First-principles data

formula & space group & system & theory & remark & result \\
\hline
CuAu-type InGaAs$_2$ & - & Zn atom occupying a Ga lattice site next to a S atom occupying an As lattice site, In and Ga in alternate (001) planes (the real alloy is mostly random), charge 0 & r2SCAN & - & Ga Bader charge (one atom, 4.3 Å from the defect center) 0.68 e; mean Bader charge per atom for 2 In atoms lying 5.2 Å from the defect center 0.71 e; As Bader charge (one atom, 5.2 Å from the defect center) -0.69 e; Ga Bader charge (one atom, 5.2 Å from the defect center) 0.68 e \\
Ga_Nb substitutional defect in amorphous NbN & - & mean over sites & r2SCAN & a learned potential made the glass & atoms-in-molecules (AIM) charge on Ga 0.67 e; Bader volume of Ga 12.6 Å³; magnetic moment per Ga atom 0 μB; d$_{NN}$ of Ga 2.05 angstrom \\
wurtzite gallium nitride & - & Sr atom occupying a Ga lattice site, charge -1, atom: Ga with 4 N at 1.88 to 1.98 Å, 3.2 Å from the defect & r2SCAN & - & net Bader charge on Ga in the ground state 1.60 e; Δq$_{Bader}$(Ga) relative to the pristine bulk -0.01 e \\
zinc blende gallium phosphide & - & H interstitial next to a S atom occupying a P lattice site, charge 0 & r2SCAN & - & Ga Bader charge (one atom, 0.8 Å from the defect center) 0.84 e; mean Bader charge per atom for 2 P atoms lying 2.4 Å from the defect center -0.79 e; P Bader charge (one atom, 2.5 Å from the defect center) -0.79 e; mean Bader charge per atom for 3 Ga atoms lying 3.8 Å from the defect center 0.83 e; mean Bader charge per atom for 3 Ga atoms lying 3.9 Å from the defect center 0.88 e; mean Bader charge per atom for 4 P atoms lying 4.5 Å from the defect center -0.79 e \\
titanium nitride & Fm-3m, cubic & vacancy-mediated Ga diffusion, on N's site, paired with a vacancy of N & r2SCAN & - & Bader charge on Ga at the saddle point -0.59 e; μ(Ga) at the transition state 0 μB; saddle-point relaxation volume 17.9 Å³; minimum Ga-N distance at the transition state 1.88 angstrom; minimum Ga-Ti distance at the transition state 2.32 angstrom \\
bixbyite In2O3 & Ia-3 & Ga on In's site next to a vacancy of In, charge -1, on the In site with 6 O at 2.13 to 2.23 Å, atom: Ga with 5 O at 1.88 to 2.12 Å, part of the defect & r2SCAN & - & net Bader charge on Ga in the ground state 1.91 e \\
HZO & Pc, monoclinic & Ga atom occupying a Hf lattice site next to a Ga atom occupying a Hf lattice site, polar orthorhombic phase, Hf and Zr in alternate (001) planes, charge -2, atom: Ga with 6 O at 1.92 to 2.26 Å, part of the defect & r2SCAN & - & net Bader charge on Ga in the ground state 1.99 e \\
clean (010) surface of β-Ga$_2$O$_3$ & - & surface Ga atom (bonded to 3 O, and to N of the adsorbate; 0.2 Å below the adsorbate-free surface's top heavy atom; one of 2 alike) beside the adsorbed product of the step Hf(NMe2)4 → Hf(NMe2)3* + NMe2*, coverage 0.73 per nm² & r²SCAN on r²SCAN+rVV10 geometries & the surface is metastable, as it has a lower form; the product may have lower forms & net Bader charge of the gallium atom in the ground state 1.81 e; final-state Bader charge of Ga, including the core-hole charge 2.15 e \\
zinc blende gallium arsenide & - & As vacancy next to a Zn atom occupying a Ga lattice site, charge 0 & r2SCAN & the vacancy's electrons may be shared out unevenly & mean Bader charge per atom for 2 Ga atoms lying 2.9 Å from the defect center 0.44 e; mean Bader charge per atom for 3 As atoms lying 3.0 Å from the defect center -0.69 e; Ga Bader charge (one atom, 3.6 Å from the defect center) 0.59 e; mean Bader charge per atom for 2 As atoms lying 4.0 Å from the defect center -0.64 e; mean Bader charge per atom for 2 As atoms lying 4.2 Å from the defect center -0.66 e; mean Bader charge per atom for 2 As atoms lying 4.3 Å from the defect center -0.66 e \\
bare Pd(111) & - & Ga atom (in C2H5Ga; bonded to C, and to 3 Pd of the surface) of reacted GaEt3 (split into C2H5Ga (on Pd) and 2 × C2H5 (on Pd)), coverage 0.95 per nm² & r²SCAN on r²SCAN+rVV10 geometries & other products may be lower & net Bader charge of the gallium atom in the ground state 0.88 e; final-state Bader charge of Ga, including the core-hole charge 0.88 e; ΔN$_{Bader}$ of the adsorbate (core-hole state minus ground state, overestimates charge transfer) 0.99 \\
4H-SiC & P63mc & F on C's site next to Ga on Si's site, 4H polytype, charge 0, on the Si site with 4 C at 1.89 to 1.90 Å and the C site with 4 Si at 1.89 Å, atom: Ga with 3 C at 1.94 to 1.95 Å and 1 F at 2.07 Å, part of the defect & r2SCAN & - & net Bader charge on Ga in the ground state 1.30 e \\
vanadium nitride & P-6m2, hexagonal & Ga interstitial migration & r2SCAN & - & Bader charge on Ga at the saddle point 0.97 e; μ(Ga) at the transition state 0 μB; saddle-point relaxation volume 20.5 Å³; minimum Ga-N distance at the transition state 1.76 angstrom; minimum Ga-V distance at the transition state 2.10 angstrom \\
bare Co(0001) & - & Ga atom (bonded to 3 C, and to 3 Co of the surface) of intact adsorbed GaEt3, coverage 1.19 per nm² & r²SCAN on r²SCAN+rVV10 geometries & at best metastable, as a reacted form is lower & net Bader charge of the gallium atom in the ground state 0.97 e; final-state Bader charge of Ga, including the core-hole charge 1.02 e; ΔN$_{Bader}$ of the adsorbate (core-hole state minus ground state, overestimates charge transfer) 0.82 \\
Ga_Zr substitutional defect in amorphous ZrB$_2$ & - & mean over sites & r2SCAN & a learned potential made the glass & atoms-in-molecules (AIM) charge on Ga 0.26 e; Bader volume of Ga 14.9 Å³; magnetic moment per Ga atom 0 μB; d$_{NN}$ of Ga 2.26 angstrom \\
dimolybdenum carbide & Pbcn, orthorhombic & Ga interstitial migration, axes a < c < b & r2SCAN & - & Bader charge on Ga at the saddle point 0.06 e; μ(Ga) at the transition state 0 μB; saddle-point relaxation volume 16.2 Å³; minimum Ga-Mo distance at the transition state 2.26 angstrom; minimum Ga-C distance at the transition state 2.51 angstrom \\
additional gallium atom in the amorphous TiSi matrix & - & relaxed from the largest voids, mean over sites & r2SCAN & a learned potential made the glass & Bader charge of Ga at its equilibrium site -0.53 e; Bader volume of Ga at its equilibrium site 16.7 Å³; magnetic moment on Ga at its relaxed site 0 μB; nearest-neighbor distance of Ga in the relaxed structure 2.38 angstrom \\